Relaxed structures from a DFT study of one Hf atom on free-standing monolayer 1H-WSe2 with two neighbouring empty Se columns

They can include metastable forms and reference structures, such as a clean host or a free molecule. Learned potentials proposed many of the starting structures, and made any amorphous part.

A slab (HfSe50W27, net moment 2 μB), relaxed in r2SCAN+rVV10:
78
Lattice="14.8463 8.5715 0 -14.8463 8.5715 0 0 0 17" pbc="T T F"
Se -2.44 4.317 6.72
Se 12.575 7.273 6.734
Se 0.759 4.183 6.779
Se 4.078 4.227 6.807
Se -5.777 4.291 6.79
Se 7.427 4.307 6.804
Se 2.47 7.111 6.794
Se 5.789 7.144 6.81
Se -10.873 7.174 6.822
Se -7.475 7.165 6.798
Se -4.136 7.174 6.776
Se -0.819 7.156 6.778
Se 9.165 7.189 6.823
Se -12.598 9.816 6.797
Se -9.146 10.002 6.811
Se -5.788 10.035 6.795
Se 0.838 10.024 6.779
Se 4.123 10.018 6.8
Se 7.458 10.014 6.809
Se 10.816 10.005 6.766
Se -2.456 10.053 6.774
Se -4.067 12.92 6.793
Se 5.75 12.877 6.804
Se -0.732 12.984 6.779
Se 2.42 12.965 6.785
W 0.629 2.227 8.446
W -2.401 2.402 8.402
W -4.114 5.25 8.424
W -0.835 5.221 8.422
W 2.426 5.182 8.448
W -5.795 8.116 8.448
W -2.472 8.131 8.432
W 0.828 8.106 8.442
W -4.104 10.997 8.444
W -0.792 11.011 8.435
W 2.459 10.999 8.447
W -2.374 13.916 8.425
W 0.845 14.079 8.431
W -0.511 16.482 8.365
W 4.004 2.314 8.461
W 5.754 5.225 8.463
W -7.437 5.254 8.457
W 9.114 5.269 8.457
W -12.635 7.941 8.479
W -9.144 8.105 8.469
W 4.118 8.095 8.459
W 7.466 8.109 8.467
W 10.888 8.147 8.456
W -7.453 10.968 8.459
W 5.782 10.966 8.464
W 9.137 10.959 8.456
W 4.078 13.845 8.463
Se 0.744 4.163 10.096
Se 4.07 4.238 10.107
Se -5.759 4.305 10.102
Se -2.458 4.263 10.092
Se 7.433 4.306 10.116
Se -0.829 7.147 10.087
Se 2.456 7.112 10.107
Se 5.783 7.144 10.117
Se -10.862 7.162 10.133
Se -7.458 7.165 10.118
Se -4.123 7.162 10.093
Se 9.175 7.183 10.104
Se -12.608 9.851 10.148
Se -9.142 10.01 10.114
Se -5.774 10.032 10.104
Se -2.449 10.048 10.099
Se 0.828 10.024 10.103
Se 4.109 10.021 10.113
Se 7.463 10.018 10.121
Se -4.047 12.92 10.094
Se 5.753 12.878 10.12
Se -0.731 12.978 10.083
Se 2.397 12.96 10.104
Se 10.876 10.014 10.153
Se -2.187 15.811 10.159
Hf -1.027 1.141 10.28

A slab (HfSe50W27, net moment 2 μB), relaxed in r2SCAN+rVV10:
78
Lattice="14.8463 8.5715 0 -14.8463 8.5715 0 0 0 17" pbc="T T F"
Se -2.317 15.727 6.683
Se 0.757 4.293 6.794
Se 2.502 7.142 6.838
Se -0.837 7.179 6.832
Se -2.501 9.996 6.813
Se 0.86 9.992 6.823
Se -0.778 12.825 6.766
Se -4.113 12.854 6.809
Se 2.441 12.895 6.839
Se 2.134 1.339 6.935
Se 4.082 4.233 6.881
Se -5.767 4.273 6.897
Se -2.432 4.289 6.854
Se 7.418 4.292 6.865
Se -4.174 7.147 6.853
Se -10.963 7.187 6.932
Se -7.528 7.152 6.889
Se 5.832 7.15 6.871
Se 9.21 7.203 6.891
Se -9.221 9.994 6.905
Se -5.844 9.999 6.857
Se 4.173 10.01 6.856
Se 7.524 10.019 6.897
Se 10.996 10.046 6.926
Se 5.739 12.881 6.896
W -0.413 16.076 8.269
W -2.403 13.787 8.432
W 0.522 2.53 8.547
W -7.448 5.245 8.549
W 2.444 5.241 8.507
W 5.767 5.235 8.525
W -4.119 5.256 8.531
W -0.827 5.292 8.517
W -5.831 8.099 8.525
W -2.502 8.115 8.497
W 0.836 8.103 8.493
W 4.155 8.101 8.516
W 7.507 8.106 8.539
W 10.971 8.111 8.519
W -0.819 10.925 8.47
W -7.491 10.956 8.528
W -4.14 10.958 8.489
W 2.49 10.955 8.502
W 5.812 10.957 8.54
W -5.72 13.822 8.502
W 0.74 13.839 8.474
W 4.035 13.829 8.547
W 3.946 2.352 8.554
W -2.175 2.502 8.579
W -12.73 8.042 8.612
W -9.208 8.097 8.558
W 9.2 10.946 8.561
Se -0.801 12.831 10.144
Se -4.068 12.87 10.139
Hf -0.509 0.664 10.178
Se -5.758 4.29 10.199
Se -2.435 4.342 10.217
Se 0.781 4.343 10.211
Se 4.079 4.277 10.176
Se 7.44 4.304 10.172
Se 5.817 7.148 10.181
Se -10.932 7.16 10.215
Se -7.499 7.161 10.2
Se -4.151 7.171 10.18
Se -0.834 7.204 10.169
Se 2.484 7.152 10.167
Se 9.232 7.169 10.157
Se -9.191 10.01 10.192
Se -5.809 10.018 10.168
Se -2.485 10.016 10.152
Se 0.837 9.999 10.15
Se 4.142 10.006 10.182
Se 7.507 10.006 10.201
Se 10.992 10.003 10.215
Se 2.386 12.883 10.179
Se 5.734 12.871 10.198
Se -2.138 15.676 10.165
Se 2.123 1.366 10.317

A slab (HfSe50W27, net moment 2 μB), relaxed in r2SCAN+rVV10:
78
Lattice="14.8463 8.5715 0 -14.8463 8.5715 0 0 0 17" pbc="T T F"
Se -2.468 4.578 6.662
Se 2.751 12.741 6.702
Se 0.671 4.096 6.835
Se -5.678 4.319 6.833
Se -10.668 6.987 6.773
Se 2.443 7.05 6.849
Se 5.752 7.041 6.844
Se -7.398 7.145 6.837
Se 9.007 7.073 6.759
Se -0.789 7.25 6.845
Se -4.11 7.306 6.824
Se 12.406 7.277 6.797
Se 4.229 9.893 6.835
Se -5.8 10.056 6.845
Se 0.895 10.073 6.843
Se -7.496 12.8 6.85
Se 5.948 12.756 6.819
Se -4.135 12.895 6.791
Se 3.976 4.101 6.863
Se -12.842 9.595 6.93
Se -9.226 9.929 6.854
Se 7.569 9.956 6.85
Se 10.99 10.02 6.871
Se -2.383 10.164 6.859
Se -0.597 13.201 6.923
W 0.301 2.247 8.5
W -2.509 3.004 8.5
W 2.347 5.1 8.5
W 5.673 5.127 8.5
W -7.329 5.219 8.5
W 9.046 5.222 8.5
W -0.851 5.303 8.5
W -4.1 5.407 8.5
W -12.31 7.55 8.5
W -9.091 8.026 8.499
W 4.129 7.998 8.5
W 7.447 8.017 8.5
W 10.54 7.957 8.5
W -5.774 8.162 8.5
W -2.446 8.223 8.5
W 0.864 8.152 8.5
W 12.889 9.241 8.5
W -10.966 10.739 8.499
W -7.519 10.903 8.5
W 2.62 10.902 8.5
W 5.894 10.865 8.5
W -4.116 11.042 8.5
W 9.219 10.985 8.5
W -0.691 11.131 8.5
W 1.461 13.747 8.5
W 4.318 13.675 8.5
W -2.582 13.867 8.501
Hf -0.351 15.595 8.501
Se 3.975 4.101 10.136
Se -12.842 9.596 10.069
Se -9.226 9.929 10.145
Se 7.569 9.956 10.149
Se 10.989 10.02 10.129
Se -2.383 10.164 10.141
Se -0.597 13.201 10.078
Se 0.671 4.096 10.165
Se -5.679 4.319 10.167
Se -10.668 6.988 10.226
Se 2.443 7.05 10.151
Se 5.752 7.04 10.156
Se -7.399 7.145 10.163
Se 9.007 7.074 10.241
Se -0.789 7.25 10.155
Se -4.11 7.306 10.176
Se 12.406 7.277 10.205
Se 4.229 9.893 10.165
Se -5.801 10.056 10.155
Se 0.895 10.073 10.157
Se -7.496 12.799 10.15
Se 5.948 12.756 10.181
Se -4.136 12.895 10.21
Se -2.469 4.578 10.338
Se 2.751 12.741 10.297

A slab (HfSe50W27, net moment 2 μB), relaxed in r2SCAN+rVV10:
78
Lattice="14.8463 8.5715 0 -14.8463 8.5715 0 0 0 17" pbc="T T F"
Se 0.749 4.282 6.721
Se -2.486 4.369 6.749
Se -10.751 7.023 6.68
Se 10.906 9.994 6.729
Se 4.021 4.145 6.804
Se -5.736 4.292 6.777
Se -7.433 7.141 6.768
Se 2.474 7.104 6.788
Se 5.795 7.079 6.782
Se 9.2 7.145 6.809
Se -4.127 7.195 6.791
Se -0.832 7.198 6.79
Se -12.904 9.629 6.751
Se -9.231 9.965 6.787
Se -5.791 10.034 6.798
Se 0.844 10.009 6.805
Se 4.156 9.957 6.776
Se 7.503 9.961 6.766
Se -2.442 10.07 6.812
Se -7.418 12.84 6.796
Se 2.489 12.845 6.777
Se 5.823 12.795 6.759
Se -0.672 12.97 6.846
Se -3.994 12.925 6.853
Se -2.132 15.817 6.9
W -1.017 1.03 7.001
W 0.448 2.481 8.387
W -2.366 2.551 8.419
W -7.407 5.22 8.428
W 2.403 5.175 8.444
W 5.729 5.161 8.437
W -0.846 5.274 8.444
W -12.433 7.62 8.391
W -9.142 8.041 8.41
W 4.146 8.05 8.44
W -5.796 8.115 8.445
W 7.48 8.06 8.431
W -11.008 10.765 8.404
W -7.5 10.927 8.438
W 5.832 10.9 8.429
W 9.164 10.945 8.421
W 4.167 13.736 8.43
W -4.12 5.284 8.46
W -2.476 8.149 8.462
W 0.842 8.096 8.454
W 10.887 8.139 8.465
W 2.52 10.921 8.457
W -4.11 10.984 8.472
W -0.769 10.999 8.486
W -5.724 13.813 8.462
W -2.297 13.88 8.547
W 1.019 13.917 8.494
Hf -0.363 16.569 8.963
Se -12.999 9.581 10.013
Se -9.256 9.949 10.046
Se 4.013 4.117 10.056
Se -5.755 4.275 10.094
Se -10.763 7.055 10.119
Se -7.461 7.139 10.087
Se 2.484 7.092 10.103
Se 5.798 7.08 10.088
Se -4.14 7.191 10.121
Se -0.824 7.18 10.114
Se 9.157 7.164 10.09
Se -5.822 10.02 10.105
Se -2.454 10.049 10.137
Se 0.865 9.99 10.127
Se 4.179 9.952 10.107
Se 7.508 9.969 10.084
Se 10.877 10.053 10.089
Se -7.442 12.83 10.094
Se 2.539 12.841 10.145
Se 5.826 12.799 10.098
Se -4.058 12.889 10.133
Se 0.722 4.263 10.157
Se -2.441 4.371 10.178
Se -0.652 12.935 10.171
Se 12.439 7.193 10.32

A slab (HfSe50W27, net moment 2 μB), relaxed in r2SCAN+rVV10:
78
Lattice="14.8463 8.5715 0 -14.8463 8.5715 0 0 0 17" pbc="T T F"
Se 12.243 7.096 6.579
Se 2.783 12.688 6.744
Se 0.613 0.488 6.832
Se -2.464 4.553 6.84
Se -10.71 7.037 6.811
Se 9.007 7.098 6.799
Se 10.981 10.052 6.842
Se -4.185 12.811 6.785
Se 0.724 4.158 6.94
Se -5.669 4.349 6.908
Se 5.778 7.057 6.924
Se -7.417 7.175 6.933
Se -0.788 7.237 6.943
Se -4.112 7.28 6.93
Se 4.242 9.874 6.902
Se -5.795 10.031 6.93
Se 0.919 10.008 6.912
Se 7.554 9.97 6.893
Se -2.393 10.108 6.925
Se -7.476 12.814 6.931
Se 5.958 12.779 6.875
Se -0.598 13.05 6.862
Se 4.03 4.135 7
Se 2.475 7.042 6.969
Se -9.203 9.98 6.976
W 13.168 9.218 7.971
Hf -0.362 15.423 8.136
W 10.646 8.04 8.426
W -2.6 13.813 8.413
W -12.421 7.435 8.476
W -0.688 11.073 8.543
W 1.47 13.633 8.542
W 4.313 13.684 8.541
W -5.754 13.811 8.528
W 0.159 2.448 8.605
W -2.438 2.882 8.616
W 2.417 5.121 8.643
W -7.335 5.235 8.571
W 5.73 5.175 8.604
W -0.831 5.342 8.621
W -4.097 5.395 8.609
W 4.171 8.01 8.596
W 7.48 8.048 8.554
W -9.12 8.072 8.59
W 0.869 8.133 8.604
W -5.774 8.157 8.602
W -2.445 8.209 8.598
W -7.466 10.924 8.599
W 2.633 10.87 8.569
W 5.891 10.881 8.556
W -4.106 11.03 8.564
W 9.188 10.999 8.551
W -10.8 10.859 8.716
Se -12.776 9.67 9.822
Se 12.626 7.453 9.903
Se -0.638 13.188 10.027
Se 10.882 10.028 10.116
Se -5.701 4.307 10.243
Se -10.77 7.016 10.246
Se -7.429 7.149 10.244
Se 5.829 7.088 10.249
Se 9.143 7.133 10.22
Se 4.254 9.909 10.247
Se 7.565 9.976 10.208
Se 0.9 10.069 10.234
Se -2.376 10.165 10.216
Se -7.408 12.849 10.228
Se 5.934 12.778 10.237
Se -4.081 12.94 10.227
Se 0.7 4.179 10.324
Se 4.081 4.201 10.308
Se 2.482 7.085 10.265
Se -4.11 7.29 10.282
Se -0.794 7.263 10.278
Se -9.116 9.953 10.293
Se -5.758 10.065 10.25
Se -2.455 4.528 10.421
Se 2.764 12.733 10.37

A slab (HfSe50W27), relaxed in r2SCAN+rVV10:
78
Lattice="14.8463 8.5715 0 -14.8463 8.5715 0 0 0 17" pbc="T T F"
Se -12.602 9.719 6.683
Se 0.735 4.089 6.786
Se -2.497 4.19 6.821
Se 4.074 4.171 6.809
Se -10.694 7.069 6.791
Se -7.41 7.14 6.834
Se -4.11 7.149 6.818
Se -0.833 7.096 6.803
Se 2.452 7.061 6.801
Se 5.771 7.097 6.833
Se 12.508 7.447 6.834
Se -9.103 9.958 6.825
Se -5.748 10.029 6.82
Se 0.837 10.005 6.802
Se 4.135 9.956 6.821
Se 7.431 9.976 6.849
Se -2.427 10.063 6.8
Se 5.822 12.812 6.832
Se -7.398 12.856 6.829
Se 2.544 12.856 6.784
Se -4.022 12.976 6.843
Se -0.686 13.082 6.785
Hf 0.321 16.359 6.824
Se -5.769 4.291 6.851
Se 9.112 7.179 6.862
Se 10.71 10.028 6.856
W 0.6 2.089 8.387
W 2.408 5.113 8.442
W -10.837 10.806 8.446
W -0.767 11.059 8.44
W 1.079 14.001 8.423
W -2.492 2.287 8.527
W -0.853 5.145 8.453
W -7.411 5.238 8.509
W -4.114 5.244 8.499
W 5.743 5.171 8.473
W 9.111 5.272 8.498
W -12.394 7.751 8.455
W 4.098 8.036 8.477
W -9.085 8.06 8.495
W -5.753 8.113 8.486
W -2.452 8.119 8.46
W 0.818 8.063 8.452
W 7.42 8.071 8.512
W -7.429 10.941 8.476
W 2.493 10.941 8.471
W 5.777 10.911 8.505
W -4.072 11.014 8.462
W 9.051 10.965 8.531
W 4.17 13.774 8.485
W -2.335 14.011 8.48
W 10.739 8.162 8.569
W 13.714 8.741 8.73
Se 0.742 4.047 10.068
Se 4.045 4.154 10.096
Se 2.43 7.041 10.112
Se -0.822 7.094 10.105
Se 5.738 7.075 10.144
Se -4.09 7.174 10.145
Se -12.62 9.743 10.065
Se 4.102 9.947 10.149
Se -9.139 9.984 10.12
Se -5.738 10.041 10.13
Se 0.817 10.005 10.104
Se -2.407 10.071 10.104
Se -7.42 12.842 10.136
Se -4.003 12.94 10.109
Se 2.499 12.885 10.148
Se -0.649 13.064 10.074
Se -2.459 4.231 10.161
Se -5.763 4.314 10.178
Se -10.749 7.074 10.208
Se 9.076 7.147 10.192
Se -7.409 7.161 10.163
Se 7.407 9.972 10.188
Se 10.718 10.05 10.235
Se 5.8 12.822 10.17
Se 12.462 7.267 10.317

A slab (HfSe50W27, net moment 2 μB), relaxed in r2SCAN+rVV10:
78
Lattice="14.8463 8.5715 0 -14.8463 8.5715 0 0 0 17" pbc="T T F"
Se 0.718 4.467 6.717
Se 2.739 12.687 6.664
Se -4.201 12.893 6.749
Se -5.723 4.338 6.841
Se -2.451 4.449 6.786
Se -10.908 7.056 6.795
Se 5.827 7.091 6.839
Se -7.521 7.185 6.849
Se 2.49 7.176 6.837
Se -4.168 7.258 6.833
Se -0.863 7.31 6.83
Se 4.261 9.918 6.82
Se 0.878 10.042 6.836
Se 7.55 9.995 6.842
Se -2.466 10.147 6.848
Se 10.951 10.139 6.85
Se 5.884 12.826 6.83
Se -2.183 15.874 6.831
Se 1.793 1.125 6.93
Se 3.97 4.186 6.87
Se 7.355 4.279 6.853
Se 9.217 7.214 6.873
Se -9.328 9.979 6.873
Se -5.864 10.051 6.852
Se -0.694 13.044 6.871
Hf -0.43 0.473 8.5
W 3.774 2.264 8.5
W -2.27 2.683 8.5
W 0.474 2.826 8.5
W 5.69 5.19 8.5
W -7.389 5.262 8.5
W 2.381 5.279 8.5
W 9.075 5.255 8.5
W -4.112 5.357 8.5
W -0.863 5.421 8.5
W -12.631 7.548 8.5
W -9.262 8.058 8.5
W -5.847 8.149 8.5
W 4.194 8.057 8.5
W 7.499 8.088 8.5
W -2.519 8.238 8.5
W 0.837 8.164 8.5
W 10.932 8.241 8.5
W -7.569 10.941 8.5
W 2.623 10.856 8.5
W 5.876 10.919 8.5
W -0.752 11.037 8.5
W 9.194 10.999 8.5
W -4.174 11.057 8.5
W 1.368 13.442 8.5
W 4.197 13.726 8.5
W -2.707 13.811 8.5
W -0.424 15.033 8.5
Se 1.793 1.125 10.07
Se 3.97 4.186 10.13
Se 7.355 4.279 10.147
Se 9.217 7.214 10.128
Se -9.329 9.979 10.127
Se -5.865 10.051 10.148
Se -0.694 13.044 10.129
Se -5.723 4.338 10.159
Se -2.451 4.449 10.214
Se -10.908 7.056 10.205
Se 5.827 7.091 10.161
Se -7.521 7.185 10.151
Se 2.49 7.176 10.163
Se -4.168 7.258 10.167
Se -0.863 7.31 10.17
Se 4.261 9.918 10.18
Se 0.878 10.042 10.164
Se 7.55 9.995 10.158
Se -2.466 10.147 10.152
Se 10.951 10.139 10.15
Se 5.884 12.826 10.17
Se -2.184 15.874 10.17
Se 0.718 4.466 10.283
Se 2.739 12.688 10.336
Se -4.201 12.893 10.252
